DFT results

r2SCAN+rVV10//rev-vdW-DF2 run on reaction Ru(cymene)(chd)* → Ru(cyclo[C(C(CH3)2)CHCHC(CH3)CHCH])(chd)* + H* on Ru(0001) precovered with 7.5 O per nm², 1.59 nm² cell, chd: 1,3-cyclohexadiene, cymene: p-cymene (remark: the same calculation in rev-vdW-DF2 missed its lab check on clean surfaces' barriers; any barrier to entering the layer is left out) finished: energy of the transition state relative to the gas-phase reactant = -0.76 eV
RPBE//rev-vdW-DF2 run on the reaction SiH(CH3)3* → Si(CH3)3* + H* on Mo(110) precovered with 2.9 (CH3)3CN per nm², 1.75 nm² cell (remark: any barrier to entering the layer is left out; the saddle is mainly another motion than the bond's breaking) finished: energy of the transition state relative to the gas-phase reactant = 2.27 eV